DFT results

Calculations on gaseous ReOCl (name: chlorooxorhenium) with ωB97M-V//ωB97X-D3(BJ) yield a Re 6s character of the added electron's orbital in the geometry-optimised anion of 62 %, a Re 5d character of the added electron's orbital in the geometry-optimised anion of 31 %, an O 2p character of the added electron's orbital in the geometry-optimised anion of 6 % and a root-mean-square radius of the excess electron's orbital at the optimized anion geometry of 1.8 Å.